Task: estimate the LAK on r²SCAN geometries result for a Zn atom (bonded to 4 O; 3.16 Å from the defect) at an O vacancy holding one H (charge -1; as H on metal; the missing O was bonded to 1 In, 1 Ga and 1 Zn; nearest metals In at 1.5 Å, Ga at 1.7 Å, Zn at 1.9 Å, Zn at 3.4 Å and Zn at 3.4 Å) in amorphous InGaZnO4 of low density (5.24 g/cm³) (remark: such values missed their lab check; a learned potential made the glass; metals trap two of the electrons, and in HSE06 such forms are almost never as stable as charge +1).
Answer: ⁶⁷Zn NMR quadrupolar coupling parameter C_Q -16.9 MHz